Computed values

Q: What does r²SCAN+U give for RbMnHP3O10 (space group No. 5)?
A: The onset of opposite-spin states below the top of the valence band is 1.01 eV and the opposite-spin CBM relative to the overall CBM is 2.51 eV.

Q: What does r2SCAN give for Sc3FeRu2 (space group P4/mmm)?
A: The E_f is -0.38 eV/atom.